## GaAl6P7 (R3m)
DFT-r2SCAN results
directional harmonic mean hole mass ⟨1/mh*⟩⁻¹: 0.378 m0

## CdBe4S3Te2 (Imm2)
HLE17 results
directional harmonic mean hole mass ⟨1/mh*⟩⁻¹: 0.528 m0

## BaAs2O4 (R-3m)
rev-vdW-DF2 results
directional harmonic mean hole mass ⟨1/mh*⟩⁻¹: 0.880 m0

## Hf2SnS4Se2 (P3m1), at a pressure of 1 GPa
r2SCAN+D3(BJ) results
directional harmonic mean hole mass ⟨1/mh*⟩⁻¹: 0.343 m0

## In2SeS (Cm)
TASK results
directional harmonic mean hole mass ⟨1/mh*⟩⁻¹: 0.408 m0

## C10H24As2O4 (C2/m)
r2SCAN+D3(BJ) results
remark: doubtful
directional harmonic mean hole mass ⟨1/mh*⟩⁻¹: 1.630 m0

## Sr2LaTaO6 (C2/m), (001) plane strained biaxially by -1%
DFT-r2SCAN results
directional harmonic mean hole mass ⟨1/mh*⟩⁻¹: 2.958 m0
strain energy per atom: 1.833 meV per atom
average in-plane normal stress (+ tensile, − compressive): -1.774 GPa

## In2AlP2As (Cm)
WC results
directional harmonic mean hole mass ⟨1/mh*⟩⁻¹: 0.160 m0